1. AgPtGa₈ in C222, orthorhombic: PBEsol formation energy from the elements -0.2 eV per atom
2. ilmenite MgSnO₃: PBEsol formation energy from the elements -2.2 eV per atom
3. CoNiCu in P3m1, trigonal: PBE formation energy from the elements 0.1 eV per atom
4. B33 NiTi in Cmcm: MACE-MPA-0 (machine-learned potential) formation energy from the elements -0.4 eV per atom; vs measured: NiTi (phase not stated): formation enthalpy = -67 kJ/mol (298 K)
5. AgInS₂ in Pna2₁, orthorhombic: SCAN (remark: doubtful: it includes the strain energy of another functional's geometry) formation energy from the elements -0.6 eV per atom
6. CoCuSn₂ in P3̄m1, trigonal: PBE (remark: doubtful: it includes the strain energy of another functional's geometry) formation energy from the elements 0.0 eV per atom
7. PtMo₃Te₄Se₄ in Pm, monoclinic: rVV10 formation energy from the elements -0.2 eV per atom
8. ScTaGe4 in F222: PBEsol formation energy from the elements -0.4 eV per atom
9. Ge₂Sb₂Te₅ in Cm, monoclinic: PBEsol formation energy from the elements -0.1 eV per atom; vs measured: Ge2Sb2Te5 (layered tetradymite-like, P-3m1): formation enthalpy = -96.16 kJ/mol, or -0.1107 eV/atom (298 K, silver-saturated, extrapolated from 455-505 K, EMF of galvanic cells)
10. BAlIn2Sb2As2 in Amm2: PET-OMAD-S (machine-learned potential) formation energy from the elements 0.1 eV per atom
11. ZnSnCTe in R3m: PBE+D3 (remark: doubtful: it includes the strain energy of another functional's geometry) formation energy from the elements 0.4 eV per atom
12. ScBC in P6₃/mmc, hexagonal: LDA (remark: doubtful: it includes the strain energy of another functional's geometry) formation energy from the elements -0.8 eV per atom
13. Th2CeO6 in Immm: PBEsol formation energy from the elements -3.8 eV per atom
14. Al₃PAsSb in Imm2, orthorhombic: PBE formation energy from the elements -0.4 eV per atom
15. ordered In₀.₂₅Al₀.₂₅Ga₀.₅As₀.₅Sb₀.₅ in Pm, monoclinic: PBEsol formation energy from the elements -0.2 eV per atom
16. scheelite-type NaReO₄: SevenNet-0 (machine-learned potential) formation energy from the elements -1.8 eV per atom; vs measured: formation enthalpy = -1057.1 kJ/mol (298 K)